DFT results

vacant O site with 2 N occupying 2 adjacent O sites, near the amorphous SiO2/amorphous InGaZnO4 interface, within non-crystalline InGaZnO4, 6.4 Å from interface no. 1 by HISS (remark: one site in one model; the defect moves or rebonds away from this site; an unsure charge correction; the same calculation in HSE06 missed its lab check) -> (+6/+5) charge transition level above the a-InGaZnO4 VBM 2.24 eV